DFT results

Calculations on ZrRhPdCu [Pmmm] with DFT (LDA) (remark: doubtful: it includes the strain energy of another functional's geometry) yield a formation energy per atom of -0.66 eV/atom.
With DFT-HSE06, we obtain for monoclinic ordered Zr0.5Ti0.5Se2 [P2/m] (remark: doubtful: it includes the strain energy of another functional's geometry) a formation energy per atom of -1.38 eV/atom.
With DFT-PBEsol, we obtain for Ra3Sr3S5O [Cm] a formation energy per atom of -2.09 eV/atom.
Calculations on ZrCoPtZn [F-43m] with DFT-HSE06 yield a formation energy per atom of -0.79 eV/atom.
Calculations on Ni5GeGa [P4/mmm] with PET-OMat-S (machine-learned potential) yield a formation energy per atom of -0.17 eV/atom.
With TM, we obtain for MgCdGe2As4 [I-4] (remark: doubtful: it includes the strain energy of another functional's geometry) a formation energy per atom of -0.14 eV/atom.
Calculations on rhombohedral Ni3Al2As [R-3m] with MACE-MPA-0 (machine-learned potential) yield a formation energy per atom of -0.30 eV/atom.
Calculations on orthorhombic OsCuLa2Si6 [Amm2] with rMS-RPBEl (remark: doubtful: it includes the strain energy of another functional's geometry) yield a formation energy per atom of -0.52 eV/atom.